self-trapped holes (peroxide, charge state +2) in amorphous In-Zn-O (In:Zn = 2:1), avg. of sites at the VB top by HSE06 (relaxed in HSE06) (remark: a learned potential made the glass; not checked against measurements, and a related check on crystals missed) -> effective Hubbard correlation energy U of the defect -0.94 eV
O at an interstitial site in amorphous InGaZnO4 formed by cooling at 3 K/ps, at a site where it rests at charge 0 as a peroxide ion, with O bonded to Zn at 1.97 Å, Ga at 2.11 Å, In at 2.29 Å, and O bonded to Zn at 2.08 Å, Zn at 2.14 Å by HISS (remark: a learned potential made the glass; not checked against measurements, and a related check on crystals missed; a single hole may be bound too weakly; one site in one model; includes a lasting rearrangement of the glass) -> effective Hubbard correlation energy U of the defect -0.38 eV
Ga vacancy near the interface of Al2O3 on GaN(0001), 3.4 Å into the GaN from interface 1 (Ga-face (0001) GaN against Al2O3), site bonded to 4 N by TASK (remark: one site in one model; the defect moves or rebonds away from this site; includes a wider rearrangement of the stack; the same calculation in HSE06 missed its lab check) -> effective electron correlation energy, U_eff, of the defect in charge state 0 0.50 eV
O interstitial in amorphous In-Ga-O (In:Ga = 1:5), site that at defect charge 0 hosts a peroxo group, with two O–Ga bonds of 1.91 and 2.07 Å from one O and two of 1.98 and 2.29 Å from the other by HSE06 (remark: a learned potential made the glass; not checked against measurements, and a related check on crystals missed; a single hole may be bound too weakly; one site in one model) -> effective Hubbard correlation energy U of the defect -0.53 eV
vacant O site near the boundary between non-crystalline HfO2 and non-crystalline InGa3Zn2O8, z = 1.0 Å into a-HfO2 (z = 0 at interface 1), bonding neighbors: 3 Hf by HSE06 (remark: one site in one model; includes a wider rearrangement of the stack; a lower structure may be missing; this method missed its lab check) -> effective electron correlation energy, U_eff, of the defect in charge state +1 -1.26 eV
interstitial H near the interface of SiO2 on Si(001) under 1.5% biaxial compression, 8.3 Å into the Si from interface 1, bonded to 2 Si at charge +1, bonded to 1 Si at charge -1 by HISS (remark: one site in one model; the same calculation in HSE06 missed its lab check) -> effective electron correlation energy, U_eff, of the defect in charge state 0 -0.21 eV
an interstitial O2 molecule in amorphous In-Ga-Zn oxide (In:Ga:Zn = 1:3:2), at a site beside a void where it rests at charge 0 as a triplet O2 molecule, with O bonded to no metal, and O bonded to no metal by DD-PBE0 (remark: a learned potential made the glass; not checked against measurements, and a related check on crystals missed; one site in one model) -> effective Hubbard correlation energy U of the defect -0.17 eV
near-interfacial Si atom occupying one C site in a stack of SiO2 on the polar planes of 4H-SiC, depth 3.0 Å in 4H-SiC from interface 2, C-face (000-1) 4H-SiC/SiO2, 4-fold Si-coordinated site by HSE06 (remark: one site in one model; includes a wider rearrangement of the stack; this method missed its lab check) -> effective electron correlation energy, U_eff, of the defect in charge state +1 0.43 eV
•Si≡Si_3 centre near the interface of Si(001)/SiO2/Al:HfO2, depth 0.7 Å in the Si, upper (001) face against SiO2, interface 1 by r2SCAN (remark: one site in one model; the same calculation in HSE06 failed its lab check) -> effective electron correlation energy, U_eff, of the defect in charge state 0 0.75 eV
interstitial O in amorphous Ga-Zn oxide (Ga:Zn = 5:1), at a site where it rests at charge 0 as a peroxide ion, with O bonded to Ga at 1.89 Å, and O bonded to Ga at 1.93 Å, Ga at 1.96 Å by HISS (remark: a learned potential made the glass; not checked against measurements, and a related check on crystals missed; a single hole may be bound too weakly; one site in one model) -> effective Hubbard correlation energy U of the defect -1.20 eV
substitutional N on the O site in amorphous In-Zn-O (In:Zn = 1:1), O site originally coordinated by Zn (1.93 Å) and three In (2.11, 2.13 and 2.62 Å) by HISS (remark: a learned potential made the glass; not checked against measurements, and a related check on crystals missed; a single hole may be bound too weakly; one site in one model) -> effective Hubbard correlation energy U of the defect 0.40 eV
substitutional N on the O site in amorphous Ga-Zn-O (Ga:Zn = 1:5), at an O site with original Zn–O bond lengths of 1.82, 2.05, 2.12 and 2.18 Å by r2SCAN (remark: a learned potential made the glass; not checked against measurements, and a related check on crystals missed; a single hole may be bound too weakly; one site in one model; the holes would rather be in the valence band) -> effective Hubbard correlation energy U of the defect 0.74 eV
O vacancy near the interface of orthorhombic Hf0.5Zr0.5O2(100) on amorphous SiO2, 0.4 Å into the orthorhombic Hf0.5Zr0.5O2 layer from interface 2, coordinated by 1 Hf plus 1 Zr by HISS (remark: one site in one model; the same calculation in HSE06 missed its lab check) -> effective electron correlation energy, U_eff, of the defect in charge state +1 -0.07 eV
interstitial H near the interface of amorphous ZrO2 on amorphous Al2O3, 5.8 Å into the amorphous ZrO2 from interface 2, bonded to 1 O at charge +1, bonded to 2 Zr at charge -1 by r2SCAN (remark: one site in one model; the H stays a proton, with its electrons on the stack's own atoms; the same calculation in HSE06 missed its lab check) -> effective electron correlation energy, U_eff, of the defect in charge state 0 -1.26 eV
N vacancy near the interface of SiO2 on Si3N4, z = 5.0 Å into a-Si3N4 (z = 0 at interface 2), bonding neighbors: 3 Si by r2SCAN (remark: one site in one model; the same calculation in HSE06 missed its lab check) -> effective electron correlation energy, U_eff, of the defect in charge state 0 -0.93 eV
N_O defect in a-In-Ga-Zn-O with a cation ratio of In:Ga:Zn = 2:1:2, O site originally coordinated by Ga (1.90 Å) and three Zn (2.05, 2.05 and 2.05 Å) by DD-PBE0 (remark: a learned potential made the glass; not checked against measurements, and a related check on crystals missed; a single hole may be bound too weakly; one site in one model) -> effective Hubbard correlation energy U of the defect -1.06 eV